First-principles data

C substituting for O, with extra H, close to the interface of amorphous Al₂O₃ with bixbyite-type In₂O₃(001) (distance from interface 1 into the amorphous Al₂O₃: 0.4 Å) was studied in r²SCAN (remark: one site in one model; a metastable level in HSE06; the defect moves or rebonds away from this site; includes a wider rearrangement of the stack; the same calculation in HSE06 missed its lab check), where its +4/+3 transition level above the VBM of bixbyite In₂O₃ equals 1.19 eV.